DFT results

compound  space group  system  theory  result
Cu2SiTe3  Cc  at 300 K  r2SCAN+rVV10  100 × F$_{cubic}$/F$_{harmonic}$ at classical thermal displacements 22; percentage share of four-phonon interactions in the scattering of heat-conducting phonons 13
Ba1 F7 Ga1 Mn1  C2/c, monoclinic  at 300 K  r2SCAN+U  100 × F$_{cubic}$/F$_{harmonic}$ at classical thermal displacements 20; percentage share of four-phonon interactions in the scattering of heat-conducting phonons 25; percentage contribution of tunneling to thermal conductivity 59
magnesium plumbide (Mg$_2$Pb)  Fm$\bar{3}$m, cubic  at 300 K  r²SCAN  100 × F$_{cubic}$/F$_{harmonic}$ at classical thermal displacements 24; percentage share of four-phonon interactions in the scattering of heat-conducting phonons 13; percentage contribution of tunneling to thermal conductivity 2
Bi1 Ga2 S4  P4/nnc, tetragonal  at 600 K  r²SCAN  100 × F$_{cubic}$/F$_{harmonic}$ at classical thermal displacements 25; percentage share of four-phonon interactions in the scattering of heat-conducting phonons 14; percentage contribution of tunneling to thermal conductivity 10
Ba2 Mn1 Nb1 O6  C2/c, monoclinic  at 300 K  r2SCAN+U  100 × F$_{cubic}$/F$_{harmonic}$ at classical thermal displacements 15; percentage share of four-phonon interactions in the scattering of heat-conducting phonons 4; percentage contribution of tunneling to thermal conductivity 9
Ba3V2O8  R-3m  at 300 K  r²SCAN  100 × F$_{cubic}$/F$_{harmonic}$ at classical thermal displacements 16; percentage share of four-phonon interactions in the scattering of heat-conducting phonons 40; percentage contribution of tunneling to thermal conductivity 34
Ca1 Mg2 Se3  Immm, orthorhombic  at 300 K  r²SCAN  100 × F$_{cubic}$/F$_{harmonic}$ at classical thermal displacements 19; percentage share of four-phonon interactions in the scattering of heat-conducting phonons 20; percentage contribution of tunneling to thermal conductivity 11
ordered Ba$_{0.5}$Sr$_{0.5}$F$_2$  I4$_1$/amd, tetragonal  at 300 K  r²SCAN  100 × F$_{cubic}$/F$_{harmonic}$ at classical thermal displacements 22; percentage share of four-phonon interactions in the scattering of heat-conducting phonons 8; percentage contribution of tunneling to thermal conductivity 8
Sr7CaPt2O12  R32  at 300 K  r²SCAN  100 × F$_{cubic}$/F$_{harmonic}$ at classical thermal displacements 16; percentage share of four-phonon interactions in the scattering of heat-conducting phonons 4; percentage contribution of tunneling to thermal conductivity 9
yttrium disulfide (YS$_2$)  P2$_1$/c, monoclinic  at 600 K  r²SCAN  100 × F$_{cubic}$/F$_{harmonic}$ at classical thermal displacements 22; percentage share of four-phonon interactions in the scattering of heat-conducting phonons 11; percentage contribution of tunneling to thermal conductivity 19
Ni1 Ru1 Se4  P2$_1$/c, monoclinic  at 600 K  r²SCAN  100 × F$_{cubic}$/F$_{harmonic}$ at classical thermal displacements 18; percentage share of four-phonon interactions in the scattering of heat-conducting phonons 13; percentage contribution of tunneling to thermal conductivity 4
Al4 Cu1 In1 S8  R3m, rhombohedral  at 300 K  r²SCAN  100 × F$_{cubic}$/F$_{harmonic}$ at classical thermal displacements 17; percentage share of four-phonon interactions in the scattering of heat-conducting phonons 6; percentage contribution of tunneling to thermal conductivity 7